Simulation summary

We ran DD-PBE0 on HSE06 geometries on the Y-Ta pair (Y(Hf)–Ta(Hf)) in baddeleyite-type HfO2 (charge -1, spin 1/2, about C1 symmetry, nucleus: Hf with 7 O at 2.01 to 2.28 Å, 3.4 Å from the atom with the most spin) (remark: hardly checked against measurements for such a metal; the isotropic part lacks core polarization) and found that its ¹⁷⁷Hf isotropic hyperfine parameter a_iso is 4.54 MHz and its ¹⁷⁷Hf anisotropic hyperfine parameter b (A∥ = a + 2b) is 0.59 MHz.